Simulation summary

When Rb<sub>2</sub>Te<sub>3</sub> in Immm is calculated with r²SCAN+rVV10, the hole mass (along b) is 0.89 m_e, the hole mass (along a) is 0.96 m_e and the hole mass (along c) is 11 m_e.

We ran r²SCAN+rVV10 on InGeSe<sub>3</sub> in P-31m and found that its hole mass (in the ab plane) is 1.9 m_e and its hole mass (along c) is 0.42 m_e.

We ran r²SCAN+rVV10 on RbYMnSe<sub>3</sub> in Cmcm and found that its hole mass (along b) is 1.4 m_e, its hole mass (along c) is 4.7 m_e and its hole mass (along a) is 7.2 m_e.

When Tl<sub>6</sub>In<sub>3</sub>Br<sub>14</sub> in P3 is calculated with r²SCAN+rVV10, the hole mass (in the ab plane) is 20 m_e.

We ran r²SCAN+rVV10 on CsRb<sub>3</sub>S<sub>2</sub> in P-4m2 and found that its hole mass (in the ab plane) is 4.0 m_e and its hole mass (along c) is 2.2 m_e.

We ran r²SCAN+rVV10 on GdYO<sub>2</sub>Br<sub>2</sub> in P4mm and found that its hole mass (in the ab plane) is 2.2 m_e and its hole mass (along c) is 1.2 m_e.

When Na<sub>3</sub>P<sub>4</sub> in R-3c is calculated with r²SCAN, the hole mass (in the ab plane) is 1.7 m_e and the hole mass (along c) is 2.8 m_e.

We ran r²SCAN on K<sub>2</sub>Sc<sub>2</sub>NpO<sub>6</sub> in C2/m and found that its hole mass (along b) is 8.5 m_e and its hole mass (along a) is 23 m_e.

When C10H10O7 in P-1 is calculated with r²SCAN+rVV10, the hole mass (at 26° from [110]) is 9.4 m_e, the hole mass (at 24° from [1−10]) is 20 m_e and the hole mass (at 17° from the normal to the ab plane) is 29 m_e.

When Rb<sub>2</sub>Hg<sub>3</sub>Sn<sub>2</sub>S<sub>8</sub> in P2<sub>1</sub>/c is calculated with r²SCAN+rVV10, the hole mass (along b) is 2.6 m_e, the hole mass (along c) is 6.6 m_e and the hole mass (normal to the bc plane) is 22 m_e.

When C<sub>15</sub>H<sub>11</sub>N<sub>3</sub>O<sub>3</sub> in Cc is calculated with r²SCAN+rVV10, the hole mass (along b) is 5.0 m_e, the hole mass (at 4° from [10−1]) is 13 m_e and the hole mass (at 20° from [101]) is 39 m_e.

We ran r²SCAN on SrZnPF in P4/nmm and found that its hole mass (in the ab plane) is 0.37 m_e.